With DFT-PBEsol, we obtain for ZnMgSe2 [Pmma, no. 51] a static permittivity of 12.3.
Calculations on InAlGa2P4 [Cm, no. 8] with DFT-r2SCAN (remark: doubtful) yield a static permittivity of 12.1.
With DFT-r2SCAN, we obtain for Ti2Mg2SrO7 [Imm2, no. 44] (-3% uniaxial strain along [100], other dimensions held) a static permittivity of 48.4.
Calculations on MgCs2I2Cl2 [I4/mmm, no. 139] with DFT (LDA) yield a static permittivity of 7.3.